Computed values

- Ac3AlSe6 (Cmc21, no. 36): r2SCAN shear modulus G 19 GPa, Young's modulus E 50 GPa
- Mg2GaAlAs2Te2 (Pm, no. 6): r2SCAN+rVV10 shear modulus G 24 GPa, Young's modulus E 63 GPa
- MgGa3SnP5 (P1, no. 1): r2SCAN shear modulus G 43 GPa, Young's modulus E 110 GPa
- Cu2ZnSnSe3S (P1): r2SCAN shear modulus G 28 GPa, Young's modulus E 74 GPa
- W4PtC3 (P-6m2, no. 187): r2SCAN shear modulus G 224 GPa, Young's modulus E 558 GPa
- CoAlGe2Te6 (R3): r2SCAN+rVV10 shear modulus G 19 GPa, Young's modulus E 47 GPa
- Nb4InBi (I4mm, no. 107): r2SCAN+rVV10 shear modulus G 32.6 GPa, Young's modulus E 88.7 GPa
- Nb2PdS6 (C2/m, no. 12): r2SCAN+rVV10 shear modulus G 21 GPa, Young's modulus E 55 GPa